Calculated properties

crystal & symmetry & case & functional & remark & formation energy [eV] \\
\hline
Li2HfF6 & P-31m, trigonal & H_i (q = 0) center, 27-atom host supercell, chemical potentials taken from the elemental phases & DFT-PBEsol & doubtful: the cell's symmetry or starting geometry may have kept it from a lower structure & 3.62 \\